Simulation summary

compound; space group; system; theory; result
Zr3S2Se4; P-3m1; biaxially strained by +1% in the (0001) plane; rVV10; atomic volume 25 Å^3/atom
Al2Co3W; P4/mmm; biaxially strained by -0.75% in the (001) plane; HSE06; "average DOS within approximately ±0.2 eV of the Fermi level 0.153 states/eV per atom; elastic strain energy 2.119 meV atom⁻¹; half-trace of the in-plane stress tensor (compression negative) -3.996 GPa"